compound, symmetry, system, functional, remark, average inverse relaxation time for phonon-defect scattering at 2 THz (force-constant change ΔK only) [ns⁻¹], average inverse relaxation time for phonon-defect scattering at 3 THz (force-constant change ΔK only) [ns⁻¹], average inverse relaxation time for phonon-defect scattering at 4 THz (force-constant change ΔK only) [ns⁻¹], average inverse relaxation time for phonon-defect scattering at 6 THz (force-constant change ΔK only) [ns⁻¹], average inverse relaxation time for phonon-defect scattering at 8 THz (force-constant change ΔK only) [ns⁻¹], average inverse relaxation time for phonon-defect scattering at 12 THz (force-constant change ΔK only) [ns⁻¹]
4H-SiC, P63mc, "Fe_C, 4H, C k site, charge state +2, 2 unpaired electrons, off-site Fe, free-carrier scattering neglected, defect concentration 1×10²⁰ cm⁻³", r²SCAN + T-matrix and Boltzmann transport, this method missed its lab check on dopants that give free carriers; the defect's scattering is probably a little low; leaves out scattering by the defect's spin or reorientation, 0.26, 1.5, 5.9, 130, 180, 130